Calculated properties

At the r²SCAN+rVV10//rev-vdW-DF2 level, SiCl on Si-terminated NiSi2(111) (remark: the same calculation in rev-vdW-DF2 missed its lab check) shows an energy of formation from SiH4(g), HCl(g) and H2(g) of -0.80 eV.

At the HISS level, F on O's site in amorphous In-Ga oxide (In:Ga = 1:2) (at an O site originally bonded to Ga at 1.81 Å, Ga at 1.86 Å, In at 2.06 Å, Fermi level at the conduction band minimum, against ½F2 and ½O2) (remark: a learned potential made the glass; not checked against measurements; one site in one model; the ion has left its site, so it's more like an interstitial near a neutral vacancy) shows an energy required to form the defect in charge state -1 of 0.35 eV.

According to HISS, F_i in a-Ga2O3 (at a site where it rests at charge -1 as a fluoride ion, with F bonded to Ga at 2.03 Å, Ga at 2.08 Å, Fermi level at the conduction band minimum, against ½F2) (remark: a learned potential made the glass; not checked against measurements; one site in one model) has an energy required to form the defect in charge state -1 of -4.07 eV.

At the DFT (r2SCAN) level, H_i close to the Si(001)–Si4O5N2 boundary (0.5 Å into the amorphous Si4O5N2 from interface 1, bonded to 1 Si at charge +1, bonded to 1 Si at charge -1, Fermi level at the VBM of Si, against H2 molecules) (remark: one site in one model; includes a wider rearrangement of the stack; not checked against measurements) shows a formation energy of the +1 charge state of 0.13 eV.

At the DFT (r2SCAN) level, chlorine substituting for oxygen in amorphous InGaZnO4 generated with a cooling rate of 3 K/ps (at an O site originally bonded to Zn at 1.98 Å, In at 2.15 Å, In at 2.17 Å, In at 2.19 Å, Fermi level at the conduction band minimum, against ½Cl2 and ½O2) (remark: a learned potential made the glass; not checked against measurements; one site in one model) shows an energy required to form the defect in charge state +1 of 1.79 eV.

At the RPBE//rev-vdW-DF2 level, Al(Me-amd)Cl adsorbed on Al/Ir-terminated IrAl(110) (Me-amd: N,N'-dimethylacetamidinate) (remark: the same calculation in rev-vdW-DF2 missed its lab check) shows a formation energy w.r.t. Al(s) + CH4(g) + NH3(g) + HCl(g) + H2(g) of 2.47 eV.

At the hybrid DFT (HSE06) level, F_i in a-Ga-Zn-O (Ga:Zn = 1:5) (at a site where it rests at charge -1 as a fluoride ion, with F bonded to Zn at 2.03 Å, Zn at 2.05 Å, Fermi level at the conduction band minimum, against ½F2) (remark: a learned potential made the glass; not checked against measurements; one site in one model) shows an energy required to form the defect in charge state -1 of -3.23 eV.

At the r²SCAN+rVV10//rev-vdW-DF2 level, SiI2OCH(CH2N(CH3)2)(CH3) adsorbed on Ni-terminated δ-Ni2Si(100) (axes b < a < c) (remark: the same calculation in rev-vdW-DF2 missed its lab check) shows a formation energy (against CH4(g), NH3(g), H2O(g), SiH4(g), HI(g) and H2(g)) of -1.18 eV.

According to optB88-vdW//rev-vdW-DF2, CH3C(CH2)N* on the Si-terminated hexagonal MoSi2(10-11) surface (remark: the same calculation in rev-vdW-DF2 missed its lab check) has an energy of formation from CH4(g), NH3(g) and H2(g) of 1.92 eV.

At the DD-PBE0 level, interstitial molecular N2 in amorphous indium gallium oxide (In:Ga = 1:1) (at a site beside a void where it rests at charge 0 as an N2 molecule, with N bonded to In at 2.50 Å, and N bonded to no metal, Fermi level at the conduction band minimum, against N2 gas) (remark: a learned potential made the glass; not checked against measurements; without dispersion; one site in one model) shows an energy required to form the defect in charge state 0 of 1.55 eV.

According to HISS, N_O in amorphous In-Ga oxide (In:Ga = 2:1) (mean over sites, Fermi level at the conduction band minimum, against ½N2 and ½O2) (remark: a learned potential made the glass; not checked against measurements, and a related check on crystals missed) has an energy required to form the defect in charge state +1 of 5.82 eV and an energy required to form the defect in charge state -1 of 3.87 eV.

At the RPBE//rev-vdW-DF2 level, Mo((CH3)3CNH)((CH3)3CN)(NH2) adsorbed on Mo/N-terminated β-Mo2N(001) (remark: the same calculation in rev-vdW-DF2 missed its lab check; the program warned about an electronic state) shows a formation energy ΔEf with respect to solid molybdenum and gaseous CH4, NH3 and H2 of 6.70 eV.